Computed values

CaCo2SiAs (I4mm) by DFT (r2SCAN) → g(EF) 0.48 per eV per atom
Co4ScB4 (P42/nmc) by DFT (r2SCAN) → g(EF) 0.32 per eV per atom
Rh4YP2 (P42/mnm) by DFT (r2SCAN) → g(EF) 0.60 per eV per atom
Al12CoCr (Amm2) by DFT (r2SCAN) → g(EF) 0.22 per eV per atom
Ir2ScY (Fm-3m) by DFT (r2SCAN) → g(EF) 0.32 per eV per atom
CuPdLa2Si2 (P-6m2) by DFT (r2SCAN) → g(EF) 0.30 per eV per atom
BaPd5Bi2 (Immm) by DFT (r2SCAN) → g(EF) 0.48 per eV per atom
Mg6CrS8 (Fm-3m) by DFT (r2SCAN) → g(EF) 0.68 per eV per atom
GaMg2Ge (Amm2) by DFT (r2SCAN) → g(EF) 0.16 per eV per atom
Zr2HfN (Immm) by DFT (r2SCAN) → g(EF) 0.45 per eV per atom
Pt6IrCo (I4/mmm) by DFT (r2SCAN) → g(EF) 0.74 per eV per atom
Pd2BaGeSe4 (I-42m) by r²SCAN+rVV10 → g(EF) 0.20 per eV per atom
FePS (Pmn21) by DFT (r2SCAN) → g(EF) 0.15 per eV per atom
BiCaBa (P4/nmm) by r²SCAN+rVV10 → g(EF) 0.33 per eV per atom
PdIrLaSi2 (I-4m2) by DFT (r2SCAN) → g(EF) 0.71 per eV per atom
HfCuZn2 (F-43m) by DFT (r2SCAN) → g(EF) 0.30 per eV per atom